Calculated properties

Mo(110)-(2×1) with 0.5 ML of O in threefold hollow sites, C atom (in C6H18HfN3; bonded to 3 H and N; one of 6 alike) of reacted Hf(NMe2)4 (split into C6H18HfN3 (on Mo and O) and C2H6N (on Mo)), coverage 0.89 per nm² by RPBE ΔSCF on r²SCAN+rVV10 geometries (remark: its lab check passed, but had no case like this; other products may be lower) -> core-level C 1s binding energy (from the Fermi level, calibrated to one measured line) 285.27 eV